Computed values

1. (Gd, Nb) co-doped monoclinic ZrO₂ (P21/c) with 3.12% Gd and 3.12% Nb on the cation sites, fully relaxed, single Zr₃₀GdNbO₆₄ SQS: r2SCAN+rVV10 effective coordination number of Gd 6.8, mean bond length of Gd 2.282 Å, effective coordination number of Zr 6.7, mean bond length of Zr 2.143 Å, effective coordination number of Nb 6.4, mean bond length of Nb 2.044 Å
2. zircon-type ZrSiO₄, Ir_Zr, each chemical potential set to the energy per atom of the pure element: HSE (remark: a hybrid suits this metal reservoir poorly; not checked against measurements) formation energy with Fermi level in mid gap 11.62 eV, most stable charge with Fermi level in mid gap -1 e, formation energy with Fermi level at valence band top (charge +2) 10.10 eV, formation energy with Fermi level at valence band top (charge +1) 10.53 eV, formation energy with Fermi level at valence band top (charge 0) 12.30 eV, formation energy with Fermi level at valence band top (charge -1) 14.84 eV
3. a-C:H (36 at.% H, C₉₆H₅₄), reaction C=C + HF → C(F)-CH of one molecule with one C=C bond, at one 1.37 Å bond picked for a low product, with the attacked C bonded to 1 H and 2 C, and the double bond's other C to 3 C at angles of 108° and 127° to the bond: PBE0-D3(BJ) on r2SCAN+rVV10 geometries (remark: the same calculation in r2SCAN+rVV10 missed its lab check on reaction energies; the glass is a bond-switching model) reaction energy (from the free gas and the empty glass, negative if favourable) -1.29 eV
4. *NH₂NH → *NH₂N + *H over Ru(10-15): RPBE//rev-vdW-DF2 (remark: not checked against measurements) reaction energy (each species adsorbed separately) 0.03 eV
5. antiparallel bilayer of InSe in AbbA CbbC stacking, site letters run upward through the stack, cations lowercase and anions uppercase: optB86b-vdW (remark: not checked against measurements; sensitive to the choice of valence shells) energy relative to AbbA BaaB stacking -7.91 meV per unit cell, interlayer spacing between the facing atomic planes 2.957 Å
6. abstraction reaction TaCl₅ + CH₃ → TaCl₄ + CH₃Cl in the gas phase: ωB97X-D3(BJ) activation entropy at 298 K and 1 bar (from separated reactants, doublet path) -124.7 J/(mol K), zero-point contribution to the activation enthalpy (from separated reactants, doublet path) 11.3 kJ/mol
7. 5-layer stack of MoS2 in AbA BcB AbA BaB CbC stacking, site letters run upward through the stack, cations lowercase and anions uppercase: HSE06 on r2SCAN+rVV10 geometries (remark: not checked against measurements) mean electrostatic potential at layer 2's atoms minus layer 1's (from the bottom) -42.4 mV, mean electrostatic potential at layer 3's atoms minus layer 2's (from the bottom) 49.9 mV, mean electrostatic potential at layer 4's atoms minus layer 3's (from the bottom) 0.6 mV, mean electrostatic potential at layer 5's atoms minus layer 4's (from the bottom) 43.7 mV
8. gas-phase reaction Ga(hfac)3 → Ga(hfac)2 + hfac, hfac: hexafluoroacetylacetonato: r2SCAN-D4//PBE0-D3(BJ) (remark: not checked against measurements) bond dissociation enthalpy at 298 K 375.8 kJ/mol
9. loss of one F atom from adsorbed MoO₂F to the Mo(110) surface, leaving MoO₂* and F*, at an oxygen precoverage of 10.7 atoms per nm², slab cell with a surface area of 1.12 nm²: rev-vdW-DF2 (remark: this method puts whole depositions too far uphill; the layer rearranges into a higher form than its reference, and a lower one may exist; the layer has a lower arrangement that the search missed) reaction energy (each species adsorbed separately) 1.10 eV
10. β-ZrF₄ (-111) surface, reaction Zr* + TMEDA(g) → Zr(TMEDA)* (TMEDA = tetramethylethylenediamine) at a top Zr atom (originally bonded to 6 F), 1.80 nm² slab cell: r2SCAN+rVV10 (remark: not checked against measurements) reaction energy of the ligand's uptake -1.81 eV
11. the 180° domain wall on (010) in polar orthorhombic (Pca21) HfO2, with the tetragonal pattern kept and the polar layers shifted by half a cell, at +1% biaxial strain across the polar axis: r2SCAN+rVV10 mean bond length of Hf (inside a domain) 2.153 Å, mean bond length of Hf (at the wall) 2.189 Å, mean bond length of Hf (at the moving wall's transition state) 2.136 Å
12. gas-phase reaction Co(acac)(C2H4)2 → Co(C2H4)2 + acac, acac: acetylacetonato: a collision-limit estimate on ωB97M-V//PBE0-D3(BJ) (remark: not checked against measurements; a ground state's spin is unsure; spin-contaminated) log10 of an upper bound on the high-pressure rate constant in s⁻¹ (200 °C) -18.0, log10 of an upper bound on the high-pressure rate constant in s⁻¹ (300 °C) -11.5, log10 of an upper bound on the high-pressure rate constant in s⁻¹ (400 °C) -6.9